{"formula": "interstitial hydrogen near the interface between amorphous HfO2 and the underlying amorphous In2O3", "case": "2.3 Å from interface 1 in a-In2O3, bonded to 1 O for q = +1 and to 2 In for q = -1, E_F at the VBM of a-In2O3, relative to H2 molecules", "xc": "HSE06", "remark": "one site in one model; includes a wider rearrangement of the stack; not checked against measurements", "formation energy (charge +1) [eV]": -3.31}
{"formula": "Zn diffusion along the Σ3 (111)[1-10] symmetric tilt grain boundary in fcc Rh", "xc": "PBEsol", "remark": "the same calculation in r2SCAN missed its lab check", "energy of the substitutional Zn above the most stable state of Zn there [eV]": 0.00, "energy of the pair of substitutional Zn and a vacancy on Rh sites above the most stable state of Zn there [eV]": 1.80}
{"formula": "reaction IrCp(CO)2* → Ir(CO)2* + (Cp)* on Ir(211) precovered with 7.7 O per nm²", "case": "1.82 nm² surface supercell", "xc": "harmonic transition-state theory on r2SCAN+rVV10//rev-vdW-DF2", "remark": "the same calculation in rev-vdW-DF2 missed its lab check on clean surfaces' barriers; the barrier may be too high, as the path starts above the reactants' lowest state; no saddle was found on the path; may be too fast, as any rise to the separated fragments isn't counted", "log10 of the reaction probability per collision from the gas (300 °C, if the layer doesn't block it)": 0.0}
{"formula": "reaction Hf(N(CH3)2)2(NH3)(Cp)* → Hf(N(CH3)2)(NH3)(Cp)* + N(CH3)2* on Hf/N-terminated HfN(100)", "xc": "harmonic transition-state theory on optB88-vdW//rev-vdW-DF2", "remark": "the same calculation in rev-vdW-DF2 missed its lab check on barriers; the barrier may be too low, as DFT didn't follow the whole path", "log10 of the forward rate constant in s⁻¹ (200 °C)": 4.5, "log10 of the forward rate constant in s⁻¹ (300 °C)": 6.0, "log10 of the forward rate constant in s⁻¹ (400 °C)": 7.0, "log10 of the backward rate constant in s⁻¹ (300 °C, per site at unit coverages)": 3.4}
{"formula": "diamond-cubic germanium", "sg": "Fd-3m", "case": "Cu_Ge, measured cell parameters, net charge -2, electron spin 1/2, defect symmetry close to Cs", "xc": "PBEsol on HSE06 geometries", "remark": "probably depends on the cell's size; sensitive to the k-mesh", "net spin on all the Cu atoms [electrons]": 0.12, "net spin on all the Ge atoms [electrons]": 0.88}
{"formula": "(0001)-oriented α-Al2O3 with a hydroxylated surface (15.3 bridging OH sites/nm²)", "case": "band of the bend of CH bonded to two C and Ru (mixed with the C-C stretch of CH2 bonded to two C; the 7th highest in wavenumber of 7 such; 3 modes per cell) at the reacting site after the step Ru(chd)(CO)3 → Ru(chd)(CO)2* + CO (chd = 1,3-cyclohexadiene), 1.4 nm² supercell", "xc": "r2SCAN+rVV10", "remark": "the product may have lower forms", "share of the named motion in the band [%]": 44}
{"formula": "OH/NH-terminated β-Si3N4(0001) (6.0 OH nm⁻², 6.0 NH nm⁻²)", "case": "band of the N-H stretch of weakly hydrogen-bonded NH bonded to two Si (one mode per cell) at the reacting site after the step O-H* + HfCl4 → O-HfCl3* + HCl, 1.5 nm² supercell", "xc": "rev-vdW-DF2", "remark": "the product may have lower forms", "mean length of the stretching bonds [Å]": 1.026}
{"formula": "zinc-blende-type AlN alloyed with Fe at a cation fraction of 8.33%", "case": "0 GPa, Al44Fe4N48 quasirandom supercell, single configuration", "xc": "r2SCAN+rVV10", "effective coordination number of Al": 4.0, "mean bond length of Al [Å]": 1.891, "effective coordination number of Fe": 4.0, "mean bond length of Fe [Å]": 1.959, "effective coordination number of N": 4.0, "mean bond length of N [Å]": 1.895}
{"formula": "one Nb atom on free-standing monolayer 1T-ZrS2 with two S vacancies, one in each face and as close as they can be", "xc": "rev-vdW-DF2 on r2SCAN+rVV10 geometries", "remark": "the same calculation in r2SCAN+rVV10 missed its lab check; includes a lasting relaxation of the sheet; the empty opening is metastable", "binding energy (at its deepest site, against the free atom, positive if bound) [eV]": 6.00, "energy relative to the free atom (at the transition state for passing through) [eV]": -4.26, "energy relative to an adatom on the pristine sheet (at its deepest site) [eV]": -0.22, "energy relative to an adatom on the pristine sheet (at the transition state for passing through) [eV]": 1.53}
{"formula": "amorphous In-Ga-Zn-O (In:Ga:Zn = 3:2:1)", "case": "Ga atom (bonded to 5 O; 3.76 Å from the defect) at interstitial H (charge -1; as a hydroxyl; nearest metals Zn at 2.4 Å, Zn at 2.6 Å, Ga at 2.7 Å, In at 2.7 Å and In at 3.0 Å)", "xc": "r²SCAN", "remark": "such values missed their lab check; a learned potential made the glass; metals trap two of the electrons, and in HSE06 such forms are almost never as stable as charge +1; includes a lasting rearrangement of the glass", "quadrupole coupling C_Q of ⁷¹Ga [MHz]": 9.7, "field-gradient asymmetry η": 0.27}
{"formula": "gaseous OPh", "case": "name: phenoxyl radical", "xc": "binary-encounter-Bethe (BEB) theory on G0W0 levels//ωB97X-D3(BJ)", "remark": "not checked against measurements", "electron energy at the peak of the ionization cross section [eV]": 78}
{"formula": "CuAl2", "sg": "I4/mcm", "case": "randomly placed W atoms on Al sites, 11.9 per 100 lattice sites, or 18% of the Al sites", "xc": "PBEsol", "remark": "a cell changed shape, which a film might not allow", "root-mean-square displacement of the atoms from their lattice sites [Å]": 0.20, "largest principal strain against the perfect crystal at equal volume (in any cell, uncertain by up to 2 points) [%]": 3.8}